In$_{2}$H$_{2}$Cl$_{3}$F [Fmmm] by DFT (PBE) (remark: doubtful: the cell and its end members may not have kept one structure) => alloy formation enthalpy from the P4/mmm parent compounds InHF$_{2}$ and InHCl$_{2}$ 27.56 meV/atom